DFT results

Q: What does HSE06 hybrid DFT give for an O vacancy with 2 H atoms added near the interface between amorphous Al₂O₃ and β-Ga₂O₃(2̄01) (0.7 Å into the amorphous Al2O3 from interface 2) (remark: one site in one model)?
A: The net spin moment (charge state +2) is 0.00 μB.

Task: estimate the HSE06 hybrid DFT result for an O vacancy near the interface of orthorhombic HfO₂(100) on amorphous SiO₂ (5.7 Å into the amorphous SiO2 from interface 1, at a site bonded to 2 Si) (remark: one site in one model).
Answer: net spin moment (charge state +2) 0.00 μB and shortest distance across the vacancy, Si-Si (charge state +2) 3.15 Å

Task: estimate the HSE06 hybrid DFT result for a Ga vacancy near the interface between SiO₂ and GaN(11̄00) (0.6 Å into the GaN from interface 2, at a site bonded to 3 N + 1 O) (remark: one site in one model).
Answer: net spin moment (charge state 0) 1 μB, shortest distance across the vacancy, N-N (charge state 0) 1.34 Å and largest Hirshfeld spin of one atom, on N (charge state 0) 0.46 μB

Task: estimate the HSE06 hybrid DFT result for Ca substitutional at the W site of freestanding single-layer 2H-WSe₂ (remark: the spin is unsure; may be a broken-symmetry spin state; such sites, shapes and spins missed their lab check).
Answer: net spin moment (charge -1) 1 μB and net spin moment (charge -2) 0.0 μB